Calculated properties

ZrGeSi2O8 [C2/m], +0.8% biaxial strain in the (001) plane / r2SCAN / unit-cell parameter a 8.842 angstrom / b-axis lattice constant 5.853 angstrom / lattice parameter c 4.391 angstrom / density 5.090 g cm⁻³ / avg. NN distance rNN 1.828 angstrom / distance from germanium to the closest atom in its first coordination shell 1.879 angstrom